Simulation summary

When rhombohedral Cd2MgSe4Zn (No. 160) is calculated with DFT-LDA, the m_h* (harmonic average over directions) is 0.201 m0.